First-principles data

The neutral V_{O} defect in TaAgO3 [R-3c, #167] (O-rich) was studied in GGA-PBEsol, where its formation energy equals 4.20 eV.